- RbPbMn2I8 [P-3]: r2SCAN+U+rVV10 Drude plasma energy ħΩ_p 0.52 eV, rms electron group velocity at E_F 1.05 ×10⁵ m/s, ρ·λ 213 ×10⁻¹⁶ Ω m², plasma frequency along the direction where it is lowest 0.46 eV, ħω_p (max) 0.63 eV, ρλ product along the best axis 164 ×10⁻¹⁶ Ω m²